Computed values

r2SCAN+U+rVV10 run on CoSn2O6 (space group P21212) finished: formation energy = -1.6 eV per atom
DFT (r2SCAN) run on LaSc2N3 (space group P3) finished: formation energy = -1.9 eV per atom
DFT (r2SCAN) run on monoclinic Ag₅GeVO₇ (space group P2₁, no. 4) finished: formation energy = -1.1 eV per atom
r2SCAN+rVV10 run on rhombohedral Y₂Se₃ (space group R3̄c, no. 167) finished: formation energy = -2.2 eV per atom
DFT (r2SCAN) run on CsCl-type RhIn (space group Pm-3m) finished: formation energy = -0.5 eV per atom
r2SCAN+rVV10 run on hexagonal Ni₂BeAs₂ (space group P6₃mc, no. 186), no spin finished: formation energy = -0.3 eV per atom
DFT (r2SCAN) run on orthorhombic Zr₃NbWMoB₂N₄ (space group Amm2, no. 38) finished: formation energy = -1.3 eV per atom
r2SCAN+rVV10 run on orthorhombic Cu₃AlP₂ (space group Pna2₁, no. 33) finished: formation energy = -0.2 eV per atom
r2SCAN+rVV10 run on monoclinic HfO(C₂O₄) (space group C2/c, no. 15) finished: formation energy = -2.1 eV per atom
r2SCAN+rVV10 run on hexagonal Te₂Se (space group P6₃mc, no. 186) finished: formation energy = 0.0 eV per atom
r2SCAN+rVV10 run on trigonal MgGeBi₂ (space group P3m1, no. 156) finished: formation energy = 0.0 eV per atom
r2SCAN+rVV10 run on tetragonal YCuAlP (space group P4̄m2, no. 115) finished: formation energy = -1.0 eV per atom
r2SCAN+rVV10 run on triclinic In₂GeTe₄ (space group P1̄, no. 2) finished: formation energy = -0.3 eV per atom
DFT (r2SCAN) run on orthorhombic ThFe₁₀Ge₂ (space group Immm, no. 71) finished: formation energy = -0.1 eV per atom
DFT (r2SCAN) run on tetragonal Fe₄Co₃NiSi₁₆ (space group P4/mmm, no. 123) finished: formation energy = -0.2 eV per atom
DFT (r2SCAN) run on monoclinic SrSnO₂ (space group C2/c, no. 15) finished: formation energy = -2.2 eV per atom
r2SCAN+rVV10 run on orthorhombic Sc₃InSe₆ (space group C222, no. 21) finished: formation energy = -1.6 eV per atom
r2SCAN+U run on tetragonal Mn₁₃O₁₆(PO₄)₂ (space group I4̄c2, no. 120) finished: formation energy = -2.1 eV per atom
r2SCAN+U run on orthorhombic GdMnO₃ (space group Pnma, no. 62) finished: formation energy = -3.0 eV per atom
DFT (r2SCAN) run on monoclinic CuGaMoO₅ (space group Pc, no. 7) finished: formation energy = -1.7 eV per atom
r2SCAN+rVV10 run on monoclinic Ag₂Pt₃S₄ (space group P2₁/c, no. 14) finished: formation energy = -0.4 eV per atom
DFT (r2SCAN) run on PdB3 (space group P-3) finished: formation energy = 0.0 eV per atom
DFT (r2SCAN) run on SrMg2RuH8 (space group P-3m1) finished: formation energy = -0.5 eV per atom
r2SCAN+rVV10 run on tetragonal LaMgGaTe₄ (space group I4̄, no. 82) finished: formation energy = -1.0 eV per atom